r2SCAN predicts that tetragonal AuPtW (#107) (cell parameters taken from WPtNi) has a phonon contribution to the basal-plane electrical resistivity at 300 K of 8.089 μΩ-cm, a phonon contribution to the c-axis resistivity at 300 K of 9.644 μΩ-cm, an EPC constant λ of 0.303 and an electronic mean free path at T = 300 K of 12.58 nm.
r2SCAN gives WRuIr2 (P4/mmm) (on the lattice of WRuNi2) a phonon contribution to the basal-plane electrical resistivity at 300 K of 5.719 μΩ-cm, a phonon contribution to the c-axis resistivity at 300 K of 5.152 μΩ-cm, an EPC constant λ of 0.225 and an electronic mean free path at T = 300 K of 20.45 nm.
r2SCAN predicts that trigonal Zn$_2$CuY$_3$ (#164) (cell parameters taken from Y$_3$AuZn$_2$) has a phonon contribution to the basal-plane electrical resistivity at 300 K of 60.81 μΩ-cm, a phonon contribution to the c-axis resistivity at 300 K of 76.92 μΩ-cm, an EPC constant λ of 0.726 and an electronic mean free path at T = 300 K of 2.484 nm.
r2SCAN gives tetragonal Rh$_3$Zr$_2$Mg (#123) (cell parameters taken from MgTi$_2$Rh$_3$) a phonon contribution to the basal-plane electrical resistivity at 300 K of 37.95 μΩ-cm, a phonon contribution to the c-axis resistivity at 300 K of 32.73 μΩ-cm, an EPC constant λ of 0.679 and an electronic mean free path at T = 300 K of 4.702 nm.
PBEsol predicts that trigonal Mo$_2$N (dimolybdenum nitride) (#162) (cell parameters taken from Nb$_2$N) has a phonon contribution to the basal-plane electrical resistivity at 300 K of 63.52 μΩ-cm, a phonon contribution to the c-axis resistivity at 300 K of 68.54 μΩ-cm, an EPC constant λ of 1.034 and an electronic mean free path at T = 300 K of 1.871 nm.
PBEsol predicts that hexagonal PtSrAs (#187) has a phonon contribution to the basal-plane electrical resistivity at 300 K of 25.10 μΩ-cm, a phonon contribution to the c-axis resistivity at 300 K of 184.1 μΩ-cm, an EPC constant λ of 0.696 and an electronic mean free path at T = 300 K of 4.166 nm.
r2SCAN gives tetragonal Ga$_2$NiRhLa (#119) (cell parameters taken from SrRhNiGa$_2$) a phonon contribution to the basal-plane electrical resistivity at 300 K of 68.01 μΩ-cm, a phonon contribution to the c-axis resistivity at 300 K of 24.69 μΩ-cm, an EPC constant λ of 0.686 and an electronic mean free path at T = 300 K of 3.734 nm.
r2SCAN predicts that tetragonal Mo$_2$W$_5$Nb (#139) has a phonon contribution to the basal-plane electrical resistivity at 300 K of 4.577 μΩ-cm, a phonon contribution to the c-axis resistivity at 300 K of 4.615 μΩ-cm, an EPC constant λ of 0.238 and an electronic mean free path at T = 300 K of 21.23 nm.
PBEsol gives tetragonal PdIr$_2$Si$_2$ (#127) (cell parameters taken from Co$_2$PdSi$_2$) a phonon contribution to the basal-plane electrical resistivity at 300 K of 11.49 μΩ-cm, a phonon contribution to the c-axis resistivity at 300 K of 7.800 μΩ-cm, an EPC constant λ of 0.257 and an electronic mean free path at T = 300 K of 13.50 nm.
r2SCAN gives tetragonal Co$_2$SrGeP (#107) a phonon contribution to the basal-plane electrical resistivity at 300 K of 22.30 μΩ-cm, a phonon contribution to the c-axis resistivity at 300 K of 48.98 μΩ-cm, an EPC constant λ of 0.277 and an electronic mean free path at T = 300 K of 7.130 nm.
r2SCAN predicts that alpha-ditungsten carbide (#164) has a phonon contribution to the basal-plane electrical resistivity at 300 K of 20.50 μΩ-cm, a phonon contribution to the c-axis resistivity at 300 K of 11.79 μΩ-cm, an EPC constant λ of 0.787 and an electronic mean free path at T = 300 K of 4.676 nm. In the lab, W2C (phase not stated) shows a resistivity of 76 μΩ cm and a resistivity of 80 μΩ cm.
PBEsol gives tetragonal InZn$_3$Zr$_4$ (#123) (cell parameters taken from Zr$_4$Au$_3$In) a phonon contribution to the basal-plane electrical resistivity at 300 K of 25.40 μΩ-cm, a phonon contribution to the c-axis resistivity at 300 K of 60.39 μΩ-cm, an EPC constant λ of 0.567 and an electronic mean free path at T = 300 K of 4.286 nm.
r2SCAN predicts that tetragonal Mo$_6$NbTi (#123) has a phonon contribution to the basal-plane electrical resistivity at 300 K of 6.323 μΩ-cm, a phonon contribution to the c-axis resistivity at 300 K of 6.214 μΩ-cm, an EPC constant λ of 0.309 and an electronic mean free path at T = 300 K of 12.95 nm.
r2SCAN gives hexagonal Al$_3$In$_2$NiY$_3$ (#189) a phonon contribution to the basal-plane electrical resistivity at 300 K of 22.40 μΩ-cm, a phonon contribution to the c-axis resistivity at 300 K of 57.08 μΩ-cm, an EPC constant λ of 0.185 and an electronic mean free path at T = 300 K of 11.79 nm.
PBEsol predicts that hexagonal MoN (molybdenum mononitride) (#194) (+1.5% strain applied along the [0001] axis) has a phonon contribution to the basal-plane electrical resistivity at 300 K of 11.97 μΩ-cm, a phonon contribution to the c-axis resistivity at 300 K of 44.89 μΩ-cm, an EPC constant λ of 0.664 and an electronic mean free path at T = 300 K of 5.063 nm.
PBEsol predicts that hexagonal Sc$_2$SbTe (#187) (cell parameters taken from Sc$_2$SbSe) has a phonon contribution to the basal-plane electrical resistivity at 300 K of 20.74 μΩ-cm, a phonon contribution to the c-axis resistivity at 300 K of 17.13 μΩ-cm, an EPC constant λ of 0.192 and an electronic mean free path at T = 300 K of 9.888 nm.